GGA-PBE gives SrMgF4 [Cmc21] (+2% biaxial strain in the (001) plane) a unit-cell edge length a of 4.053 angstrom, a unit-cell edge length b of 15.03 angstrom, a c lattice constant of 5.590 angstrom, a ρ of 3.665 g/cm³, an average distance from each atom to its closest neighbor of 2.084 angstrom and a distance from strontium to the closest atom in its first coordination shell of 2.494 angstrom. Experiment gives unstrained SrMgF4 (Cmcm) a density of 3.9 g/cm³ (X-ray density, X-ray powder diffraction).
GGA-PBEsol gives CdZrO3 [R3c, No. 161] (+3% uniaxial deformation along [1-100]) a unit-cell edge length a of 5.658 angstrom, a c lattice constant of 14.33 angstrom, a ρ of 6.447 g/cm³, an average distance from each atom to its closest neighbor of 2.090 angstrom, a distance from cadmium to the closest atom in its first coordination shell of 2.218 angstrom and a first-shell Cd bond distance (max.) of 2.543 angstrom.
GGA-PBEsol predicts that Cd5STe4 [R3m] (-0.8% uniaxial strain along [11-20]) has a unit-cell edge length a of 4.502 angstrom, a c lattice constant of 55.23 angstrom, a ρ of 5.708 g/cm³, an average distance from each atom to its closest neighbor of 2.720 angstrom, a distance from tellurium to the closest atom in its first coordination shell of 2.782 angstrom and a first-shell Te bond distance (max.) of 2.814 angstrom.
GGA-PBE predicts that Ir5CoAl6 [Cmmm, No. 65] (+2% uniaxial deformation along [100]) has a unit-cell edge length a of 4.326 angstrom, a unit-cell edge length b of 12.68 angstrom, a c lattice constant of 5.933 angstrom, a ρ of 12.06 g/cm³, an average distance from each atom to its closest neighbor of 2.555 angstrom and a distance from cobalt to the closest atom in its first coordination shell of 2.533 angstrom.
r2SCAN+rVV10 gives Ge2Bi2Se5 [P-3m1, No. 164] a unit-cell edge length a of 4.062 angstrom, a c lattice constant of 16.32 angstrom, a ρ of 6.819 g/cm³ and an average distance from each atom to its closest neighbor of 2.827 angstrom.
GGA-PBE gives SnGe2Te3 [Cm, No. 8] (-1% equibiaxial strain in (100)) a unit-cell edge length a of 19.06 angstrom, a unit-cell edge length b of 4.275 angstrom, a c lattice constant of 4.467 angstrom, a ρ of 6.019 g/cm³, an average distance from each atom to its closest neighbor of 2.887 angstrom and a distance from tellurium to the closest atom in its first coordination shell of 2.840 angstrom.
GGA-PBEsol predicts that Al3AgSn [Cm, No. 8] (under 10 GPa) has a unit-cell edge length a of 5.040 angstrom, a unit-cell edge length b of 2.937 angstrom, a c lattice constant of 11.38 angstrom, a ρ of 6.115 g/cm³, an average distance from each atom to its closest neighbor of 2.734 angstrom and a distance from aluminum to the closest atom in its first coordination shell of 2.668 angstrom.
GGA-PBEsol predicts that CoPt2Ni [P3m1, No. 156] (+3% equibiaxial strain in (0001)) has a unit-cell edge length a of 2.744 angstrom, a c lattice constant of 8.290 angstrom, a ρ of 15.60 g/cm³, an average distance from each atom to its closest neighbor of 2.495 angstrom, a distance from platinum to the closest atom in its first coordination shell of 2.578 angstrom and a first-shell Pt bond distance (max.) of 2.865 angstrom.
GGA-PBE predicts that Li2PbSn [P4/mmm, No. 123] has a unit-cell edge length a of 4.966 angstrom, a c lattice constant of 3.500 angstrom, a ρ of 6.538 g/cm³, an average distance from each atom to its closest neighbor of 3.038 angstrom, a distance from lead to the closest atom in its first coordination shell of 3.038 angstrom and a first-shell Pb bond distance (max.) of 3.038 angstrom.
LDA predicts that WMo3N4 [P-6m2, No. 187] has a unit-cell edge length a of 2.816 angstrom, a c lattice constant of 22.57 angstrom, a ρ of 11.31 g/cm³ and an average distance from each atom to its closest neighbor of 2.139 angstrom.
PBE+D3(BJ) gives VSnS4 [P2/m] (+1.5% biaxial strain in the (100) plane) a unit-cell edge length a of 5.340 angstrom, a unit-cell edge length b of 3.498 angstrom, a c lattice constant of 6.361 angstrom, a ρ of 4.163 g/cm³, an average distance from each atom to its closest neighbor of 2.420 angstrom and a distance from vanadium to the closest atom in its first coordination shell of 2.377 angstrom.
GGA-PBE predicts that LiCr2InF8 [I422, No. 97] has a unit-cell edge length a of 5.294 angstrom, a c lattice constant of 10.43 angstrom, a ρ of 4.291 g/cm³, an average distance from each atom to its closest neighbor of 2.035 angstrom, a distance from indium to the closest atom in its first coordination shell of 2.239 angstrom and a first-shell In bond distance (max.) of 2.239 angstrom.